Formula; System; Method; Remark; Result
•C(C)_3 defect near the interface of SiO2 on diamond(111); 0.7 Å into the diamond from interface 1, total charge 0, reaction: C• + HF → C-F + H; r2SCAN+rVV10; "one path at one site in one model; not checked against measurements"; "initial-state energy relative to the isolated neutral dangling bond and gas-phase HF -0.40 eV; relative energy of the transition state (zero: separated neutral dangling bond and HF gas molecule) 2.56 eV; final-state energy relative to the isolated neutral dangling bond and gas-phase HF 1.73 eV; ΔE(∞), reactants and products each at infinite separation 1.85 eV"
unsaturated bond on Ge coordinated by three O atoms close to where nitrided GeO2 meets the Ge(001) surface; 5.1 Å into the amorphous GeO2 from interface 1, total charge 0, reaction: Ge• + HF → Ge-F + H; RPBE; "one path at one site in one model; the released atom ends up bonded, not free; not checked against measurements"; "initial-state energy relative to the isolated neutral dangling bond and gas-phase HF 0.07 eV; relative energy of the transition state (zero: separated neutral dangling bond and HF gas molecule) 1.76 eV; final-state energy relative to the isolated neutral dangling bond and gas-phase HF 0.19 eV"
Si DB with Si_2O backbonding near the HfO2/Si(001) interface; 0.6 Å into the Si from interface 2, the lower (001) face of Si against HfO2, total charge 0, reaction: among the atoms of Si• + HF, a step that breaks Hf-F and O-Hf and forms Si-F; HSE06; "one path at one site in one model; the reactants have a lower arrangement; not checked against measurements"; initial-state energy relative to the isolated neutral dangling bond and gas-phase HF -0.41 eV